DFT results

- vanadium carbide V3C (space group Pmmn), neutral C_i, 32-atom cell, C-rich: GAM (remark: doubtful: it includes the strain energy of another functional's geometry) formation energy 0.8 eV